First-principles data

Within r²SCAN, MgP8N14 in #63 is found to have a CBM effective mass of 0.67 m_e.